Calculated properties

Crystal	System	Functional	Remark	EB(O 1s) − ⟨EB(O 1s, defect-free film)⟩ [eV]
amorphous InGaZnO4 generated with a cooling rate of 3 K/ps	O atom (neighbours Ga at 1.83 Å (which has 5 O), In at 2.10 Å (6 O), In at 2.15 Å (5 O)), quenched sample no. 7, free of defects	LAK ΔSCF on r2SCAN geometries	not checked against measurements; a learned potential made the glass	-0.66